First-principles data

tetragonal P42/nmc Hf0.5Zr0.5O2 co-doped with La on 6.25% of cation sites and F on 3.12% of anion sites, stress-free, one quasi-random Hf15Zr15La2O62F2 cell / r2SCAN+rVV10 (remark: this method missed its lab check) / energy relative to the polar Pca21 phase 41.5 meV per formula unit
*SiI2 → *SiI + *I on t-MoSi2(112) (tetragonal phase, Si-terminated) / harmonic transition-state theory on RPBE//rev-vdW-DF2 (remark: the surface itself rearranges) / log10 of the backward rate constant in s⁻¹ (300 °C, per site at unit coverages) 7.3